At the PBEsol level, MgTl2Cl4 [C2/m] shows a hole effective mass (harmonic mean over directions) of 0.948 m₀, a shear modulus (VRH average) of 10.59 GPa, a VRH-averaged elastic modulus E of 26.53 GPa, a Poisson's ratio ν$_H$ in the Hill approximation of 0.252 and a polycrystalline longitudinal elastic wave velocity v$_l$ of 2.462 km s⁻¹. According to r2SCAN, rhombohedral Al$_2$HfMgO$_6$ [R3, no. 146] (remark: doubtful) has a hole effective mass (harmonic mean over directions) of 1.141 m₀.